HSE03 predicts that neutral V_Sb in Al₃SbAs₂ (P3m1, no. 156) (supercell of 24 atoms) (remark: doubtful) has a total magnetization of the cell of 0.500 Bohr magnetons and a maximum local spin moment of 0.040 Bohr magnetons.
GGA-PBE predicts that a (0001)-oriented alpha-Sc surface (5.2 Å thick film) has a specific surface energy of 1.2 J/m².
GGA-PBEsol gives neutral Al_Mo in MoAl₅ (P6₃22, no. 182) (supercell of 48 atoms) an average DOS within approximately ±0.4 eV of the Fermi level of 0.282 states/eV per atom.
Measurements on MoTe2 (P63/mmc) find an ionisation energy of 4.9 eV ((0001) face, photoemission). r²SCAN+rVV10 gives a freestanding sheet of alpha-MoTe₂ (4-layer-thick film) an ionization potential (IP) of 5.0 eV.
GGA-PBEsol predicts that Sn_Mo in ordered W₀.₅Mo₀.₅N (Pmm2, no. 25) (1 out of 8) has an energy of substitution of 3.3 eV.
GGA-PBEsol predicts that Ba₂CeSnO₆ (P4/mmm, no. 123) has an E_f of -2.7 eV/atom.
GGA-PBEsol predicts that Sc2AlBiO6 (R3) has a transverse sound velocity v_t of the polycrystalline aggregate of 3.557 km/s and a Debye temperature from elastic constants of 523.7 K.
PET-MAD-S 1.6 (machine-learned potential) predicts that Si₃Ge₂Sn (Imm2, no. 44) has a bulk modulus K of 70 GPa.
r²SCAN predicts that HfZrGa (Ima2) has an E_f of -0.5 eV/atom.
MACE-MPA-0 (machine-learned potential) gives CaMn₂PAs (P3m1, no. 156) a C44 of 50.83 GPa, a ν_H of 0.252, a longitudinal acoustic velocity (polycrystalline average) of 4.847 km/s, a transverse sound velocity v_t of the polycrystalline aggregate of 2.790 km/s and a Debye temperature from elastic constants of 351.7 K.
HSEsol gives a sheet of MnPTe3 a net magnetization of 1.0 μB per atom.
GGA-PBEsol predicts that a (112̄0)-oriented ZrBeSi surface (P6₃/mmc, no. 194) (3.7 Å thick film) has a specific surface energy of 2.4 J/m².
GGA-PBEsol predicts that neutral V_Ir in TaIrCo₂ (P4/mmm, no. 123) (32-site supercell, all Δμ = 0 relative to the elemental phases) has an energy of formation of 3.1 eV.
GFN1-xTB (tight binding) gives Pb_Ti (6-fold site) in ε-TiO (5.56% Pb doping) an average DOS within approximately ±0.4 eV of the Fermi level of 1.303 states/eV per atom.
GGA-PBEsol gives a (1 0 0)-oriented ordered RuGe₀.₅Si₀.₅ surface (P2₁, no. 4) (9.5 Å thick film) a specific surface energy of 2.1 J/m².
GGA-PBEsol predicts that Na₂TaNbO₆ (P4/m, no. 83) has an E_f of -2.7 eV/atom.
DFT-LDA gives Sc2AlN3 (I4/mmm) a computed bandgap of 0.2 eV.
GLLB-SC predicts that Bi3SbSeTe5 (Cm) has a conduction-band effective mass of 0.14 mₑ.
PBE+D3 gives neutral V_O (site 6 of 6) in ordered Mg₀.₅Zn₀.₅O (Amm2, no. 38) (24-site supercell, all Δμ = 0 relative to the elemental phases) (remark: doubtful: it includes the strain energy of another functional's geometry) an energy of formation of 6.2 eV.
r²SCAN gives a neutral Br vacancy in a sheet of TiPBr (36-atom cell, from the pure elements) an energy of formation of 2.8 eV.
r²SCAN predicts that Pt₃ZnS₅O (Amm2, no. 38) (remark: doubtful: it includes the strain energy of another functional's geometry) has an alloy formation enthalpy from the Cmmm parent compounds Pt₃ZnO₆ and Pt₃ZnS₆ of 29.72 meV/atom.
r²SCAN+rVV10 predicts that a slab model of the (110) surface of Cs₂PtBr₆ (slab thickness of about 8 Å) has a computed bandgap of 1.8 eV.
HSE03 predicts that TiGeO₄ (Cmmm, no. 65) has a computed bandgap of 2.5 eV.
DFT-LDA predicts that the (11-20) surface of HfWN2 (P-6m2) (8.7 Å film) has a specific surface energy of 2.8 J/m².